SnGeS2 (space group Pmc2_1, No. 26) / PET-OMat-S (machine-learned potential) (remark: doubtful: it includes the strain energy of another functional's geometry) / formation energy from the elements -0.4 eV/atom
TaNbMo2P4 (space group Amm2, No. 38) / r2SCAN / formation energy from the elements -0.8 eV/atom
SnSi4Ge5 (space group I-4) / LDA / formation energy from the elements 0.0 eV/atom
RuFe3Sn4 (space group R3, No. 146) / PBEsol (remark: doubtful) / formation energy from the elements 0.1 eV/atom